Calculated properties

DFT (PBEsol) predicts that Zr6Cr3Ir2Pt (space group Cmmm) (remark: doubtful: it relaxed to a cell whose proportions differ from the given one's by over 8%) has a density of states within about 0.4 eV of the Fermi level of 0.804 states/eV per atom, a spin polarisation near the Fermi level of -31.72 %, a highest zone-centre vibration of the computed cell of 246.3 cm⁻¹, a largest spin moment on one atom of 0.966 μB and an energy of mixing from Zr2CrPt and Zr2CrIr in the P4/mmm structure of -0.864 meV/atom.
HSE06 hybrid DFT predicts that Ga₂AlSbAs₂ (space group C222) has a density of states within about 0.4 eV of the Fermi level of 0.290 states/eV per atom.
DFT (PBEsol) gives Ti₃FeRh₂ (space group P4/mmm) a density of states within about 0.4 eV of the Fermi level of 0.933 states/eV per atom.
r²SCAN+rVV10+SOC gives PtZnAu₂ (space group I4/mmm) a density of states within about 0.4 eV of the Fermi level of 0.319 states/eV per atom.
HSE06 hybrid DFT gives Hf₂SnNbO₈ (space group Cmm2) a density of states within about 0.4 eV of the Fermi level of 0.168 states/eV per atom.
DFT-LDA gives Al₆MoWCo₄ (space group I4/mmm) a density of states within about 0.4 eV of the Fermi level of 0.674 states/eV per atom and a largest spin moment on one atom of 0.000 μB.
r2SCAN meta-GGA predicts that Hf4PbGeAs6 (space group I-42m) has a density of states within about 0.4 eV of the Fermi level of 0.380 states/eV per atom, a highest zone-centre vibration of the computed cell of 247.6 cm⁻¹ and an energy of mixing from Hf2GeAs3 and Hf2PbAs3 in the P-4m2 structure of 22.00 meV/atom.
r2SCAN meta-GGA predicts that LaCo (space group Cmcm) has a density of states within about 0.4 eV of the Fermi level of 0.642 states/eV per atom, a spin polarisation near the Fermi level of 10.00 % and a largest spin moment on one atom of 1.252 μB.
DFT (PBEsol) gives Y2SbTe (space group C2/m) a density of states within about 0.4 eV of the Fermi level of 0.401 states/eV per atom.
r2SCAN meta-GGA predicts that Pt₄Ni₆LiAu (space group I4/mmm) (constrained to the Pt₄Pd₆LiAu lattice) has a density of states within about 0.4 eV of the Fermi level of 1.021 states/eV per atom, a spin polarisation near the Fermi level of -66.56 % and a largest spin moment on one atom of 1.001 μB.
rev-vdW-DF2 gives Ta₅Ge (space group P2/m) a density of states within about 0.4 eV of the Fermi level of 0.798 states/eV per atom.
AM05 predicts that Pt₃Al (space group R3̄m) has a density of states within about 0.4 eV of the Fermi level of 0.574 states/eV per atom.
DFT-LDA gives La₄Pb₃SiO₄ (space group I4mm) (remark: doubtful) a density of states within about 0.4 eV of the Fermi level of 0.331 states/eV per atom.
r2SCAN meta-GGA predicts that titanium ditelluride (TiTe₂) (space group Fd3̄m) has a density of states within about 0.4 eV of the Fermi level of 0.449 states/eV per atom.
r²SCAN+SOC predicts that TaVCu6Zn4 (space group I4/mmm) (+3.6% shear strain between [110] and [001]) has a density of states within about 0.4 eV of the Fermi level of 0.473 states/eV per atom, an energy relative to the unstrained cell of 5.319 meV/atom and a shear stress of 3.680 GPa.
HSE06 hybrid DFT predicts that AlNb₂Mo₃ (space group P2/m) has a density of states within about 0.4 eV of the Fermi level of 0.617 states/eV per atom.
DFT (PBEsol) predicts that aluminum diboride (AlB₂) (space group P6/mmm) has a density of states within about 0.4 eV of the Fermi level of 0.125 states/eV per atom, a Drude plasma energy (mean over directions) of 9.075 eV, a Drude plasma energy (in the basal plane) of 8.412 eV, a Drude plasma energy (along c) of 10.28 eV, a resistivity times mean free path, ρλ (mean over directions) of 8.935 10⁻¹⁶ Ω m² and a resistivity times mean free path, ρλ (in the basal plane) of 10.67 10⁻¹⁶ Ω m².
AM05 predicts that AgGe₂P₃ (space group Cm) has a density of states within about 0.4 eV of the Fermi level of 0.148 states/eV per atom.
HSE06+D3(BJ) predicts that ZrTi₃Te₈ (space group R3̄m) (remark: doubtful) has a density of states within about 0.4 eV of the Fermi level of 0.241 states/eV per atom.
DFT (PBEsol) predicts that Hf3ZrTi2N6 (space group P-6m2) has a density of states within about 0.4 eV of the Fermi level of 0.284 states/eV per atom, a shear modulus (Hill average) of 155.7 GPa, a Young's modulus (Hill average) of 392.9 GPa, an elastic constant C11 of 529.5 GPa, an elastic constant C12 of 154.9 GPa and an elastic constant C13 of 131.2 GPa.
WC predicts that Ni₂CuIn (space group P4/mmm) has a density of states within about 0.4 eV of the Fermi level of 0.496 states/eV per atom.
DFT-LDA gives Cr₂FeIr₉ (space group P3̄m1) a density of states within about 0.4 eV of the Fermi level of 1.027 states/eV per atom, a spin polarisation near the Fermi level of 10.82 % and a largest spin moment on one atom of 2.163 μB.
r2SCAN meta-GGA gives Ca₂O₂BrCl₂ (space group C2/m) a density of states within about 0.4 eV of the Fermi level of 0.343 states/eV per atom and a highest zone-centre vibration of the computed cell of 1074 cm⁻¹.
DFT (PBEsol) predicts that FePtNi₁₀ (space group C2/m) has a density of states within about 0.4 eV of the Fermi level of 1.263 states/eV per atom, a spin polarisation near the Fermi level of -58.03 % and a largest spin moment on one atom of 2.925 μB.